First-principles data

formula & system & method & remark & equilibrium charge state over the entire bandgap of amorphous In$_3$GaZn$_2$O$_8$ [e] \\
\hline
near-interface oxygen vacancy in a-HfO$_2$/a-In$_3$GaZn$_2$O$_8$ & 5.5 Å into the amorphous HfO2 from interface 1, at a site bonded to 4 Hf & TASK & one site in one model; shallow levels aren't counted; a nearby site is lower; a lower state of another sort isn't counted; a lower structure may be missing & 2 \\
near-interface oxygen vacancy in a-Al$_2$O$_3$/a-In$_3$GaZn$_2$O$_8$ & 0.4 Å into the amorphous In3GaZn2O8 from interface 1 & HSE & one site in one model; shallow levels aren't counted; a lower structure may be missing & 2 \\